Computed values

- monoclinic ordered Si0.5Ge0.25Sn0.25 in Pm, +1.5% biaxial strain in the (010) plane: GFN1-xTB (tight binding) cell volume per atom 24.0 Å³ per atom
- C15 YIr2 in Fd-3m, -1.5% biaxial strain in the (001) plane, other dimensions held: DFT-PBE mean density of states in a window of roughly ±0.2 eV centred on E_F 0.579 states/eV per atom
- InLiO in P-42m: DFT-HSE06 calculated electronic band gap 0.00 eV
- monoclinic Ir2PtNiSi4 in Pm: DFT-PBE mean density of states in a window of roughly ±0.2 eV centred on E_F 0.239 states/eV per atom
- tetragonal ScGaAlN3 in I4mm, -3% biaxial strain in the (001) plane, other dimensions held: revPBE (remark: doubtful) m_e* 0.24 m0
- PtPdSe4 in P21/c, +3% biaxial strain in the (001) plane: DFT-PBE calculated electronic band gap 0.00 eV
- orthorhombic WTeO3Se3 in Cmm2, at 2 GPa: DFT (LDA) distance from tungsten to the furthest atom in its first coordination sphere 1.826 Å, relative volume variation -5.555 %
- cubic PdNi in Pm-3m: rSCAN calculated electronic band gap 0.00 eV
- hexagonal Ir11Ni in P-6m2, at 6 GPa: DFT-PBE a-axis length 2.720 Å, unit cell dimension c 26.32 Å, ρ_calc 21.39 g/cm³, mean NN distance 2.682 Å, shortest Ir–neighbor distance in the first coordination shell 2.575 Å, distance from iridium to the furthest atom in its first coordination sphere 2.729 Å
- CuAl2-type CrSb2 in I4/mcm, no spin: DFT (LDA) (remark: doubtful: it includes the strain energy of another functional's geometry) ΔE vs. ferromagnetic start 93.01 meV per Cr atom
- trigonal Ge4Si3C in P3m1: optB88-vdW mean density of states in a window of roughly ±0.2 eV centred on E_F 0.079 states/eV per atom
- SnPt3S2Se6, sheet, +1.6% uniaxial strain along a shortest lattice vector, other dimensions held: GFN1-xTB (tight binding) calculated E_g^dir 1.340 eV
- trigonal ScCu2InO4 in P-3m1, -3% biaxial strain in the (0001) plane, other dimensions held: DFT-PBE calculated E_g^dir 1.181 eV
- monoclinic NbWS4 in Cm, -2.4% biaxial strain in the (100) plane: PBE+D3(BJ) a-axis length 12.00 Å, b-axis lattice constant 3.153 Å, unit cell dimension c 5.476 Å, ρ_calc 6.573 g/cm³, mean NN distance 2.405 Å, shortest S–neighbor distance in the first coordination shell 2.396 Å
- monoclinic ordered Sn0.25Ge0.75O2 in C2/m, +0.5% uniaxial strain along [001]: rigid-ion Morse (force field) cell volume per atom 10.0 Å³ per atom
- tetragonal BaCaNb2O6 in P4/mmm: DFT-PBEsol enthalpy of formation -2.90 eV per atom